Simulation summary

- Y₇AuSe₅ (yttrium gold selenide) in Cmcm, no. 63: r2SCAN+rVV10 electrons per atom (filled shells, Y 4d) 2.2, band centre from the Fermi level (filled shells, Y 4d) -3.10 eV, electrons per atom (filled shells, Au 5d) 9.5, band centre from the Fermi level (filled shells, Au 5d) -5.00 eV, electrons per atom (filled shells, Se 4p) 4.6, band centre from the Fermi level (filled shells, Se 4p) -5.17 eV
- MgHg₂ intermetallic in I4/mmm, no. 139: DFT (r2SCAN) colour CIELAB (L*) 90, colour CIELAB (a*) 0.00, colour CIELAB (b*) -2, colour CIELAB (C*) 2
- AgBiSn₂Te₄ (silver bismuth tin telluride) in P2/m, no. 10: r2SCAN+rVV10 mean Bader charge (Ag) 0.24 e, mean Bader charge (Bi) 0.70 e, mean Bader charge (Sn) 0.69 e, mean Bader charge (Te) -0.58 e
- SrRhIn₂Al₂ intermetallic in Pmma, no. 51: DFT (r2SCAN) field gradient Vzz (Sr) -3.27 ×10²¹ V/m², field gradient's asymmetry (Sr) 0.99, quadrupole coupling size (Sr) 24.1 MHz, highest NQR line (Sr) 3.68 MHz, field gradient Vzz (Rh) -1.22 ×10²¹ V/m², field gradient's asymmetry (Rh) 0.23
- KBa₃RhO₆ (potassium barium rhodium oxide) in R3̄c, no. 167: r2SCAN shifted to the HSE06 gap calculated onset above band gap 0.01 eV, onset of direct absorption at 10 per μm 1.38 eV, direct absorption at 589 nm 0.00 per μm, efficiency of an ideal solar cell 0.5 μm thick by direct absorption 24.6 %
- C₆H₁₆Cl₂GeN₈ in C2/c, no. 15: r2SCAN+rVV10 hole mass (at 6° from a) 15 m_e, hole mass (at 6° from the normal to the ab plane) 24 m_e
- RbHg₂F₈ (rubidium mercury fluoride) in C2/m, no. 12: hybrid DFT (HSE06) sizes of the largest moments within atomic spheres (Hg) 0.18 μB, sizes of the largest moments within atomic spheres (F) 0.12 μB
- Nb₅Pt intermetallic in Cmmm, no. 65: DFT (r2SCAN) colour CIELAB (L*) 85, colour CIELAB (a*) -1, colour CIELAB (b*) 5, colour CIELAB (C*) 5
- Y₃CrO₆ (yttrium chromium oxide) in R3̄, no. 148: r2SCAN+U elastic constant (C11) 279 GPa, elastic constant (C12) 106 GPa, elastic constant (C13) 125 GPa, elastic constant (C33) 192 GPa, elastic constant (C44) 64.9 GPa, elastic constant (C14) -3.2 GPa
- K₂ThF₇ (potassium thorium fluoride) in C2/c, no. 15: DFT (r2SCAN) magnetisation 0.075 T
- Ti₄TaCo intermetallic in Cmmm, no. 65: DFT (r2SCAN) reflectance (450 nm) 54 %, reflectance (550 nm) 55 %, reflectance (633 nm) 55 %, reflectance (650 nm) 55 %
- Ti₅IrZn₄ intermetallic in P4/mmm, no. 123: DFT (r2SCAN) absorption of a small sphere in water (400 to 700 nm) 16 μm²/μm³, absorption of a small sphere in water (700 to 1350 nm) 4.5 μm²/μm³
- Ti4GaC2P in P-6m2: DFT (r2SCAN) mean Bader basin volume (Ti) 9.2 Å³, mean Bader basin volume (Ga) 22.6 Å³, mean Bader basin volume (C) 13.4 Å³, mean Bader basin volume (P) 18.9 Å³
- BaTc(PO₄)₂ in C2/m, no. 12: hybrid DFT (HSE06) calculated least direct gap 3.40 eV
- Sc₃Hf₂Al₃ intermetallic in Immm, no. 71: DFT (r2SCAN) states at the Fermi level 0.55 per eV per atom
- TlSrNpBr₆ (thallium strontium neptunium bromide) in P3̄1c, no. 163: r2SCAN+U electrons per atom (filled shells, Tl 6s) 2.0, band centre from the valence band top (filled shells, Tl 6s) -4.10 eV, electrons per atom (filled shells, Tl 6p) 0.7, electrons per atom (filled shells, Np 6d) 1.7, electrons per atom (filled shells, Np 5f) 4.2, band centre from the valence band top (filled shells, Np 5f) -0.30 eV
- Fe13Ge3 in Pm-3m: r2SCAN with spin–orbit coupling spin magnetisation 2.03 T
- Na₂MgHfS₄ (sodium magnesium hafnium sulfide) in P2/m, no. 10: DFT (r2SCAN) energy of formation -1.7 eV per atom
- CaLa₂Se₄ (calcium lanthanum selenide) in P2/m, no. 10: r2SCAN+rVV10 energy above hull 125 meV/atom, cohesive energy 5.29 eV/atom, density 4.80 g/cm³
- La₄Ru₂In intermetallic in P1, no. 1: DFT (r2SCAN) states at the Fermi level 0.71 per eV per atom
- ScZr₂Zn intermetallic in I4/mmm, no. 139: DFT (r2SCAN) mean Bader charge (Sc) 1.32 e, mean Bader charge (Zr) -0.01 e, mean Bader charge (Zn) -1.30 e
- EuAuAs (europium gold arsenide) in P6₃/mmc, no. 194: DFT (r2SCAN) interband ε2 (3 eV) 12, interband ε2 (5 eV) 7.9
- La₃FeGa₃Ge₂ (lanthanum iron gallium germanide) in P6̄2m, no. 189: DFT (r2SCAN) net moment 0.0 μB per atom
- C₄H₇LiO₆ in P2₁/c, no. 14: r2SCAN+rVV10 bulk over shear modulus 2.07, longitudinal sound speed 4.54 km/s, transverse sound speed 2.46 km/s, mean sound speed 2.75 km/s, Debye temperature 399 K, minimum lattice thermal conductivity 1.3 W/(m K)
- Mg₂Zn₅ intermetallic in Ibam, no. 72: DFT (r2SCAN) reflectance (450 nm) 81 %, reflectance (550 nm) 81 %, reflectance (633 nm) 78 %, reflectance (650 nm) 78 %
- HfPd₄Au₃ intermetallic in P4/mmm, no. 123: DFT (r2SCAN) mean Bader charge (Hf) 1.90 e, mean Bader charge (Pd) -0.24 e, mean Bader charge (Au) -0.31 e
- C11H9ClN4O4 in P-1: hybrid DFT (HSE06) calculated band gap 3.3 eV
- C₈H₁₅B₉O₂Ru in P2₁, no. 4: hybrid DFT (HSE06) calculated band gap 4.2 eV
- ScFe₄Zn intermetallic in F4̄3m, no. 216: DFT (r2SCAN) site moments (Sc) -0.50 μB, site moments (Fe) 2.60 μB, site moments (Zn) -0.13 μB
- IrPtSn₂ intermetallic in Pmma, no. 51: DFT (r2SCAN) unscreened plasma energy of free electrons 6.30 eV, least unscreened plasma energy over polarisations 5.17 eV, lowest plasmon 15.71 eV, plasmonic quality −ε1/ε2 at 633 nm 0.42, sunlight absorbed by an opaque piece 37 %, daylight through a 10 nm film 33 %
- Pb2VOF6 in C2/c: r2SCAN+U electrons per atom (filled shells, Pb 6s) 1.9, band centre from the valence band top (filled shells, Pb 6s) -5.76 eV, electrons per atom (filled shells, Pb 6p) 0.7, band centre from the valence band top (filled shells, Pb 6p) -4.78 eV, electrons per atom (filled shells, V 3d) 2.9, band centre from the valence band top (filled shells, V 3d) -3.46 eV
- Tl₃AgMn₂Cl₉ (thallium silver manganese chloride) in P3̄m1, no. 164: r2SCAN+U+rVV10 volume 25 Å³ per atom